{"formula": "In2PN", "sg": "P-4m2", "xc": "DFT (PBE)", "formation energy from the elements [eV atom⁻¹]": 0.09}
{"formula": "Ca2AsF", "sg": "No. 164", "xc": "DFT (PBEsol)", "formation energy from the elements [eV atom⁻¹]": -1.82}
{"formula": "BaPbP", "sg": "No. 187", "case": "using the SrPbP cell parameters", "xc": "DFT (PBE)", "density of electronic states g(E) within roughly 0.2 eV on either side of the Fermi level [states/eV per atom]": 0.369, "Fermi-surface average of v_F [10⁵ m/s]": 5.978}
{"formula": "ordered Ga0.5Al0.5As", "sg": "No. 156", "case": "P3m1-type order, 33% pairs of dissimilar atoms", "xc": "SevenNet-l3i5 (machine-learned potential)", "formation energy from the elements [eV atom⁻¹]": -0.42}
{"formula": "NiMnV2O7", "sg": "No. 5", "xc": "hybrid DFT (HSE06)", "net spin moment [Bohr magnetons per atom]": 0.64}
{"formula": "γ-GaSe", "sg": "No. 160", "case": "under biaxial strain of -1.2% in the (0001) plane", "xc": "rev-vdW-DF2", "wavenumber of the lowest-lying optical phonon at the Brillouin zone centre (negative if imaginary) [cm-1]": 52.85}
{"formula": "CdHgAsBr", "sg": "R3m", "xc": "DFT (r2SCAN)", "formation energy from the elements [eV atom⁻¹]": -0.33}
{"formula": "NaAgSe", "sg": "No. 129", "case": "under biaxial strain of -0.75% in the (001) plane", "xc": "DFT (PBE)", "elastic strain energy [meV per atom]": 0.443, "⟨σ_∥⟩ (tension positive) [GPa]": -0.454}